Computed values

When GaAl3AsSb3 (P3m1) is calculated with SCAN, the calculated energy gap is 0.00 eV.
When Zr2FeGaC (P4/mmm) is calculated with PET-OMat-S (machine-learned potential) (remark: not the ground state), the Voigt–Reuss–Hill shear modulus is 50.78 GPa, the VRH-averaged elastic modulus E is 135.7 GPa, the C11 is 271.2 GPa, the C12 is 76.98 GPa, the C13 is 79.56 GPa and the C33 is 228.4 GPa.
We ran r2SCAN0 on ordered GeSe0.5Te0.5 (Cm) ((001) plane strained biaxially by +1.5%) and found that its calculated energy gap is 1.42 eV.
We ran r²SCAN on Ba2MnWO6 (C2/m) (in the unit cell of Sr2MnWO6) and found that its incompressibility is 190 GPa.
When Ag2HgSiSe4 (I-42m) is calculated with HSE06, the calculated energy gap is 0.90 eV.
When La3Si4Sn2 (C2/m) is calculated with WC (remark: doubtful: it includes the strain energy of another functional's geometry), the E_f is -0.56 eV per atom.
When Cd3BeS2Te2 (Pm) is calculated with GGA-PBEsol, the effective mass of electrons is 0.12 mₑ.
We ran HSE06+D3(BJ) on cinnabar-type HgSe (applied [11-20]–[1-100] shear of +2.4%) and found that its calculated energy gap is 1.43 eV. As measured, unstrained HgSe (F-43m) has a band gap of 0.0 eV (zero-gap material).
We ran LAK on PtCo3Si8 (Cmmm) (remark: doubtful: it includes the strain energy of another functional's geometry) and found that its E_f is -0.23 eV per atom.
When zinc-blende MoN is calculated with WC, the DOS near E_F (about ±0.2 eV) is 1.082 states/eV per atom and the avg. Fermi velocity v_F is 3.679 10⁵ m/s.
We ran AM05 on ordered Sn0.75Ge0.25 (I-42d) and found that its E_f is 0.06 eV per atom.
When Ag2ClI (P3m1) is calculated with GGA-PBEsol, the C13 is 29.49 GPa, the C33 is 41.79 GPa, the C44 is 3.16 GPa, the VRH Poisson's ratio is 0.439, the longitudinal sound velocity v_l (polycrystalline) is 2.736 km s⁻¹ and the transverse elastic wave velocity in the polycrystal is 0.905 km s⁻¹.
When ZnS (Cmcm) is calculated with HSE06, the calculated direct gap E_g,dir is 3.278 eV. Measurements on ZnS (sphalerite, F-43m) find a band gap of 3.6 eV (at Γ).
When ordered Mg0.25Cd0.25Hg0.5Se (P3m1) (ordered, space group P3m1, 20% unlike pairs) is calculated with HSE06, the lattice parameter a is 4.333 Å, the lattice parameter c is 14.09 Å, the density is 6.190 g/cm3 and the avg. NN distance r_NN is 2.637 Å.
We ran r²SCAN on Ba2UCrO6 (Fm-3m) and found that its maximum local spin moment is 2.755 Bohr magnetons.
We ran r2SCAN+rVV10 on GeCl3F3Si (C2/m) and found that its E_f is -1.87 eV per atom.
When Ag2TcFCl5 (I4mm) is calculated with SevenNet-0 (machine-learned potential) (remark: doubtful: it relaxed to a cell whose proportions differ from the given one's by over 8%), the softest optical mode frequency at q = 0 (negative if unstable) is -70.74 cm^-1.
We ran HSE06+D3(BJ) on C13H6F4O4Se (P212121) (remark: doubtful) and found that its effective mass of electrons is 6.65 mₑ.
When TaTiNb5Pd (Immm) is calculated with PET-MAD-S 1.6 (machine-learned potential), the average volume per atom is 17.4 Å^3/atom.
We ran DD-r2SCANH on BaNiF6 (R-3m) ((0001) plane strained biaxially by +4.5%) and found that its calculated energy gap is 6.23 eV.
We ran r2SCAN-L on Al7GaP2As6 (Pmm2) and found that its calculated energy gap is 1.58 eV.
When Lu6MoO12 (R-3) (in the unit cell of Sc6MoO12) is calculated with mBJ, the calculated energy gap is 1.99 eV.
We ran rMS-RPBEl on Ta2MoSi2C5 (P3m1) (ordered, space group P3m1, 0% unlike pairs) (remark: doubtful: it includes the strain energy of another functional's geometry) and found that its E_f is 0.10 eV per atom.
When LiBa2CuP2 (P-6m2) is calculated with r²SCAN, the E_f is -0.98 eV per atom.